Simulation summary

1. ZrPtGa<sub>5</sub> in P4/mmm, no. 123: DFT (r2SCAN) B<sub>0</sub> 114 GPa
2. Ta<sub>5</sub>VMo<sub>4</sub> in P4/mmm, no. 123: DFT (r2SCAN) B<sub>0</sub> 210 GPa
3. W<sub>5</sub>Mo<sub>7</sub> in P2/m, no. 10: DFT (r2SCAN) B<sub>0</sub> 292 GPa
4. G-phase Nb<sub>6</sub>Ni<sub>16</sub>Si<sub>7</sub>: DFT (r2SCAN) B<sub>0</sub> 237 GPa
5. Nb<sub>5</sub>Mo<sub>4</sub>Ru in P4/mmm, no. 123: DFT (r2SCAN) B<sub>0</sub> 230 GPa
6. Y<sub>6</sub>SiSe<sub>3</sub>S<sub>2</sub> in C2/m, no. 12: DFT (r2SCAN) B<sub>0</sub> 83 GPa
7. NbMo<sub>8</sub> in I4/mmm, no. 139: DFT (r2SCAN) B<sub>0</sub> 261 GPa
8. Ba<sub>2</sub>Pt in R-3m, no. 166: r²SCAN+rVV10 B<sub>0</sub> 16 GPa
9. CaHg<sub>3</sub> in P6<sub>3</sub>/mmc, no. 194: DFT (r2SCAN) B<sub>0</sub> 44 GPa
10. LuY<sub>7</sub>O<sub>12</sub> in I2<sub>1</sub>2<sub>1</sub>2<sub>1</sub>, no. 24: DFT (r2SCAN) B<sub>0</sub> 151 GPa
11. MnNi<sub>4</sub>Zn<sub>3</sub> in R-3m, no. 166: DFT (r2SCAN) B<sub>0</sub> 164 GPa
12. Nb<sub>2</sub>CoSi<sub>2</sub> in C2/m, no. 12: DFT (r2SCAN) B<sub>0</sub> 210 GPa
13. C<sub>6</sub>H<sub>11</sub>Cd<sub>2</sub>Cl<sub>5</sub>N<sub>2</sub>O<sub>3</sub> in P-1, no. 2: r²SCAN+rVV10 B<sub>0</sub> 18 GPa
14. AgCu<sub>2</sub>InS<sub>4</sub> in I-42m, no. 121: DFT (r2SCAN) B<sub>0</sub> 75 GPa
15. La3CuO2S3 in Pnma: DFT (r2SCAN) B<sub>0</sub> 90 GPa
16. Sr<sub>2</sub>(NO<sub>3</sub>)(OH)<sub>3</sub> in P-62m, no. 189: DFT (r2SCAN) B<sub>0</sub> 61 GPa